Computed values

atomic S adsorbed on α-cristobalite SiO2(101) with 4.9 single silanols per nm², coverage 0.61 per nm² by RPBE-D3//r2SCAN+rVV10 (remark: the same calculation in r2SCAN+rVV10 missed its lab check; at best metastable, as a reacted form is lower in r2SCAN+rVV10; a bond of the surface opens) => adsorption energy E_ads (negative = exothermic) -0.73 eV
the gas-phase dissociative ionization e⁻ + TeCl2 → TeCl + Cl⁺ + 2 e⁻ by r2SCAN-D4//ωB97X-D3(BJ) (remark: not checked against measurements) => thermochemical threshold Eth(0 K) 15.59 eV
gas-phase dissociative ionization e⁻ + MoCp2Br2 → MoCp2Br + Br⁺ + 2 e⁻ by r2SCAN-D4//ωB97X-D3(BJ) (remark: not checked against measurements) => thermochemical threshold Eth(0 K) 14.24 eV
interstitial H near the interface of nitrided SiO2 on 4H-SiC(11-20), 3.8 Å into the amorphous SiO2 from interface 2, bonded to 1 N at charge +1, bonded to 1 Si at charge -1 by HSE06 hybrid DFT (remark: one site in one model; its depth differs with its charge; this method missed its lab check) => +1/-1 CTL referenced to the 4H-SiC VBM 2.59 eV, +1/-1 defect level measured down from the conduction-band bottom of 4H-SiC 0.54 eV, +1/-1 trap level above the valence band edge of amorphous SiO₂ 5.17 eV, trap depth below the conduction band of amorphous SiO₂, +1/-1 transition 2.30 eV
gas-phase reaction e + Zr(OH) → Zr⁺ + OH + 2e by B2GP-PLYP-D3(BJ)//ωB97X-D3(BJ) (remark: not checked against measurements; spin-contaminated; an atom's spin-orbit lowering may be too small) => thermochemical threshold Eth(0 K) 11.68 eV
3C-SiC (space group F-43m), interstitial Ta by r2SCAN with HSE06 band edges (remark: a lower state may be missing) => highest stable charge q 5 e, lowest stable charge state q 0.00 e
low-density amorphous InGaZnO₄ (4.75 g/cm³), O atom (bonded to 1 Ga and 2 Zn; 3.62 Å from the defect) at an O vacancy (charge +2; the missing O was bonded to 2 Ga and 1 Zn; nearest metals Ga at 2.5 Å, Ga at 2.9 Å, Zn at 3.0 Å, Ga at 3.6 Å and In at 3.8 Å) by HSE06 on r2SCAN geometries (remark: such values missed their lab check; a learned potential made the glass) => ¹⁷O quadrupolar coupling constant C_Q 5.41 MHz
PF(a) → F(a) + P(a) dissociation step on the Al/Ni-terminated NiAl(110) facet by harmonic transition-state theory on r2SCAN+rVV10//rev-vdW-DF2 (remark: the same calculation in rev-vdW-DF2 missed its lab check on barriers; the saddle is mainly another motion than the bond's breaking) => base-10 logarithm of the forward reaction rate constant in s⁻¹ at 200 °C 6.0, base-10 logarithm of the forward reaction rate constant in s⁻¹ at 300 °C 7.2, base-10 logarithm of the forward reaction rate constant in s⁻¹ at 400 °C 8.1, log₁₀(k_−1/s⁻¹), reverse step, per site with θ = 1 for each reacting adsorbate, T = 300 °C 1.4
greenockite (cadmium sulfide), Ge_Cd center by r2SCAN+rVV10 with HSE06 band edges (remark: a charge may not be stable) => E_ZPL (hole capture, initial charge +1) 1.40 eV, Franck-Condon shift dFC for capture of a hole by a center of charge +1 0.82 eV, avg. phonon energy (h⁺ capture at q = +1) 31 meV, lower-bound Huang-Rhys factor for capture of a hole by the defect with charge +1 26.0, classical energy barrier for hole capture by multiphonon emission at charge +1 0.11 eV, luminescence band width at 300 K for capture of a hole by the defect with charge +1 0.51 eV
SiF₄ on clean W(110), coverage 0.88 per nm², reacted: split into SiF3 (on W) and F (on W), 1 Si-F bond opened by vdW-DF2 (remark: the same calculation in r2SCAN+rVV10 missed its lab check; other products may be lower) => reaction energy for chemisorption from the gas, with reaction at the surface (negative = exothermic) -0.71 eV
amorphous In-Ga-Zn-O (In:Ga:Zn = 2:1:1), In atom (neighbours O at 2.05, 2.12, 2.19 and 2.24 Å; H at 1.89 and 1.94 Å; nearest metal Zn at 2.96 Å; 1.83 Å from the defect) at an O vacancy holding two H (charge +1; as two H on metals; the missing O was bonded to 1 In, 1 Ga and 2 Zn; nearest metals In at 1.8 Å, Zn at 2.2 Å, Zn at 2.2 Å, Ga at 2.3 Å and Zn at 3.5 Å) by HSE06 on r2SCAN geometries (remark: a learned potential made the glass; the structure isn't a minimum in HSE06; this form is never the stable one in HSE06) => Ns↑ − Ns↓ in the atom's PAW sphere -0.019 electrons, spin-up minus spin-down p occupancy of the atom's PAW sphere -0.009 electrons, d-orbital spin population in the atom's PAW sphere 0.026 electrons
interstitially dissolved H at the [1-10] symmetric tilt Σ3 (111) grain boundary in CsCl-type RuAl, one solute atom per 0.62 nm² by r2SCAN meta-GGA (remark: not checked against measurements; the fracture surfaces are metastable) => Rice-Wang change in work of separation per solute atom, solute at its most stable site on either fracture surface (negative if embrittling) -1.17 eV, change in work of separation per unit area (solute at its most stable site on either fracture surface) -0.30 J/m^2, free surface segregation energy E_seg (bulk RuAl interstitial reference, solute in its lowest-energy site on either fracture surface, exothermic negative) -1.21 eV
ruthenium (space group P6₃/mmc), (40-41)-oriented surface, unreconstructed, terrace ending in a close pair of planes, vicinal to (10-10), lowest-energy edge termination in PBEsol, whose least coordinated atom is Ru with 8 neighbours by LDA on rescaled PBEsol geometries (remark: not checked against measurements) => work function φ 5.2 eV; vs measured: Ru (hcp, P63/mmc): work function = 4.52 eV (photoelectric)
intermediate of the gas-phase protolysis Pt(CH3)3Cp + HCl → Pt(CH3)2CpCl + CH4, singlet, whose only reacting bonds are the old Pt-C and the new H-C by ωB97X-D3(BJ) => S_rel (298 K, 1 bar, separated reactants as zero) -143.5 J/(mol K), Pt···H separation in the additional bonding contact between the reactants 1.90 Å, Mayer bond index of the additional Pt–H bond joining the two reactants 0.18, net Hirshfeld charge on the first reactant moiety 0.60 e
clean (100) surface of TiN, reaction [C4H4N]* + Ru(tmm)(CO)3 → [C4H4N]Ru(tmm)(CO)2* + CO (Ru(tmm)(CO)3 = tricarbonyl(trimethylenemethane)ruthenium) at a full inhibitor layer of pyrrole (bound by pyrrole → C4H4N* + ½ H2; 3.9 per nm²), 1.78 nm² cell, gas at 10 Pa by transition-state theory on r2SCAN+rVV10 (remark: not checked against measurements; a higher saddle may lie on the way; from a constrained structure, not a true saddle; other bonds change too; with estimated vibrations) => log10 of the net rate per site in s⁻¹ at 150 °C, ignoring competing reactions -20.4, log10 of the net rate per site in s⁻¹ at 250 °C, ignoring competing reactions -17.0, log10 of the net rate per site in s⁻¹ at 350 °C, ignoring competing reactions -14.6
HfO₂ doped with 12.5% V (cation-site basis) in the polar orthorhombic Pca2_1 phase, with 3.12% cation vacancies (cation-site basis) as charge compensation, stress-free, one quasi-random Hf27V4O64 cell by DFT-LDA (remark: not checked against measurements) => ε∞ (mean) 5.58
reaction MoOCl4(g) + 2 chd(g) → Mo(s) + 2 C6H6(g) + 1/2 O2(g) + 4 HCl(g), chd: 1,3-cyclohexadiene by optB88-vdW//rev-vdW-DF2 (remark: this method missed its lab check, putting depositions too far uphill) => electronic energy of reaction 3.09 eV, Gibbs free energy change at 200 °C for gaseous reactants and products each at 1 bar 0.54 eV, Gibbs free energy change at 300 °C for gaseous reactants and products each at 1 bar 0.09 eV, Gibbs free energy change at 400 °C for gaseous reactants and products each at 1 bar -0.36 eV
Ge(100)-p(2×2) + 4.7 Br/nm², adsorbed on the bare buckled-dimer surface, reaction Br(g) → Br(surface), 1.28 nm² cell by RPBE//r2SCAN+rVV10 (remark: r2SCAN+rVV10 missed its lab check on metals) => cumulative average reaction energy up to this coverage, starting from zero -2.55 eV
aqueous reaction with reactants H₂O and Ge(OH)(GeH₃)₂(SiH₃) and products Ge(OH)₂(GeH₃)₂ and SiH₄, undissociated molecules at 1 mol/L in pure water, no explicit solvent by LC-ωPBE-D3(BJ)/SMD//B3LYP-D4 (remark: checked against only a few measurements) => ΔrG(25 °C) -19.5 kJ mol⁻¹
the reaction Rh(CO)* → Rh* + CO* on Rh(111) by r2SCAN+rVV10//rev-vdW-DF2 (remark: this method puts whole depositions too far uphill; the slab's lower magnetic state isn't used) => reaction energy E_rxn, non-interacting separate adsorbates 0.17 eV
180-degree domain wall lying in (010) in ferroelectric Pca21 HfO₂, with the tetragonal pattern reversed and the polar layers shifted by half a cell, strained across the polar axis by 0% along a and -3% along b by r2SCAN+rVV10 (remark: not checked against measurements) => ΔP across the wall (O staying in its cation tetrahedron) 118.8 μC cm⁻², expansion perpendicular to the domain wall 7 pm
ordinary near-interfacial Si–Si bond in a SiO₂-on-Si₀.₅Ge₀.₅(001) stack (Si₀.₅Ge₀.₅ strained to a∥ = a_Si), 1.6 Å into the Si0.5Ge0.5 from interface 1, total charge 0, reaction: Si-Si + H2 → Si-H + H-Si by RPBE (remark: one path at one site in one model; the reactants have a lower arrangement; not checked against measurements) => activation energy of the forward reaction 1.46 eV, energy difference between final and initial states, E_f − Ei 0.12 eV
single SnSe sheet adopting the SnS crystal structure, in a form with the cell's two metals shifted opposite ways, on the polar form's lattice by r2SCAN meta-GGA (remark: not checked against measurements) => energy measured from that of the polar phase 87.20 meV per 4-atom cell
N-covered Al(110) at a coverage of 8.9 N atoms/nm², starting from the clean surface, 0.90 nm² cell by r2SCAN+rVV10 (remark: a rebuilt layer, which a real surface needn't reach) => pre-modification mean Bader charge of surface Al that becomes bonded to 1 added N 0.06 e, pre-modification average Al–Al back-bond distance (bonds that remain unbroken) at surface Al sites that bind 1 added N 2.822 Å, mean Al–Al back-bond length after modification, intact back bonds of surface Al bonded to 1 added N 2.831 Å